Computed values

1. Al3Ir (space group P63/mmc, #194), Na3As-type, uniaxial tension along [10-10], other stress components relaxed: r2SCAN meta-GGA separation of the iridium–aluminum neighbours most extended by the load at 12.5% applied tensile strain 3.409 angstrom, separation of the iridium–aluminum neighbours most extended by the load at 13.1% applied tensile strain 3.457 angstrom, separation of the iridium–aluminum neighbours most extended by the load at 13.4% applied tensile strain 3.538 angstrom, separation of the iridium–aluminum neighbours most extended by the load at 13.8% applied tensile strain 3.574 angstrom, separation of the iridium–aluminum neighbours most extended by the load at 15% applied tensile strain 3.736 angstrom